Calculated properties

RPBE//rev-vdW-DF2 gives the dissociation of adsorbed SiF₃N(CH₃)₂ into adsorbed N(CH₃)₂ and SiF₃ on Ni/Si-terminated NiSi(010) (lattice parameters b < a < c) (remark: not checked against measurements) a reaction energy for separately adsorbed reactants and products of -0.73 eV.

r²SCAN+rVV10 predicts that the reaction GaMe3 → GaMe2* + Me* (dissociative adsorption) on uncovered Pt(111) surface (periodic surface cell, 1.07 nm²) (remark: not checked against measurements; its electronic state is in doubt) has a product energy referenced to the separated reactants of -2.69 eV.

rev-vdW-DF2 gives the reaction SiICH3* → SiCH3* + I* on Si/Ti-terminated C54-TiSi2(131) (axes a < b < c) (remark: not checked against measurements) a reaction energy for separately adsorbed reactants and products of -0.92 eV.

RPBE//rev-vdW-DF2 predicts that the reaction Rh(EtCp)(chd)* + H* → Rh(chd)* + EtCpH* on Rh(100) (EtCpH: 1-ethylcyclopentadiene, chd: 1,3-cyclohexadiene) (remark: this method puts whole depositions too far uphill) has a reaction energy for separately adsorbed reactants and products of -1.21 eV.